Computed values

Within r2SCAN molecular dynamics, the recoil ejection of F from the surface of initially bare TiN(100), with N replaced by 3 F at 5.6 per nm² (0.71 nm² slab at 0 K, F launched at 10.77 eV along the outward normal from 2.81 Å below the top atom, 3 bonds to substrate Ti, single run) is found to have a maximum force opposing ejection of the F atom of 3.91 eV/Å, a height gained by the fluorine atom at the force maximum of 1.52 Å, an emission angle with respect to the normal at the moment the fluorine escapes the surface of 0 °, a kinetic energy of F parallel to the surface at the moment of escape of 0.00 eV, a total kinetic energy of the slab atoms at the moment the F comes clear of 1.29 eV and a largest slab-atom displacement at the moment the ejected F comes clear of 0.72 Å.